BiMoN2 (space group R-3m) by MACE-MPA-0 (machine-learned potential) (remark: doubtful: it relaxed to a cell whose proportions differ from the given one's by over 8%; without LO-TO splitting) => top optical phonon 349 cm-1
C7H10O5 (space group P21), at 6 GPa by r2SCAN+D3(BJ) (remark: without LO-TO splitting) => top optical phonon 3249 cm-1
Mg3CdZnSeTe4 (space group Cm) by GGA-PBEsol (remark: without LO-TO splitting) => top optical phonon 277 cm-1
Bi4Cd2CaBa (space group No. 74) by PET-OMAD-S (machine-learned potential) (remark: without LO-TO splitting) => top optical phonon 139 cm-1
InB3P4 (space group No. 156) by GFN1-xTB (tight binding) (remark: without LO-TO splitting) => top optical phonon 783 cm-1
ordered Cs1.5Rb1.5Bi (space group No. 156) by PET-OMAD-S (machine-learned potential) (remark: without LO-TO splitting) => top optical phonon 81 cm-1
NbW3Si8 (space group No. 65) by MACE-MPA-0 (machine-learned potential) (remark: without LO-TO splitting) => top optical phonon 405 cm-1
C4H5N3Se5 (space group No. 2) by r2SCAN+D3(BJ) (remark: without LO-TO splitting) => top optical phonon 3481 cm-1
AlMn2WB4 (space group No. 47) by GGA-PBEsol (remark: without LO-TO splitting) => top optical phonon 896 cm-1
CuHgTlTe3 (space group Cm) by GGA-PBEsol (remark: without LO-TO splitting) => top optical phonon 180 cm-1
Al4Ag5Mg (space group No. 123) by SevenNet-0 (machine-learned potential) (remark: without LO-TO splitting) => top optical phonon 260 cm-1
HgZn3S3Te (space group R3m) by Stillinger-Weber (force field) (remark: without LO-TO splitting) => top optical phonon 452 cm-1
PtPd6Au (space group P4/mmm) by PET-OMat-S (machine-learned potential) (remark: without LO-TO splitting) => top optical phonon 200 cm-1
GaCuMg4 (space group No. 97) by PET-OMAD-S (machine-learned potential) (remark: without LO-TO splitting) => top optical phonon 257 cm-1
Pd3NiFe12 (space group No. 221) by GGA-PBEsol (remark: without LO-TO splitting) => top optical phonon 291 cm-1
CaMgSb2 (space group I4/mmm) by PET-OMAD-S (machine-learned potential) (remark: without LO-TO splitting) => top optical phonon 281 cm-1